Computed values

| compound | symmetry | case | theory | remark | result |
|---|---|---|---|---|---|
| (110) BeCN2 surface | I-42d, no. 122 | 8.1 Å film | HSE06 | - | theoretical smallest direct gap 5.994 eV |
| (100) Mg2HgZnS4 surface | I-42m, no. 121 | 11.3 Å film | WC | doubtful: it includes the strain energy of another functional's geometry | surface energy 1.25 J/m² |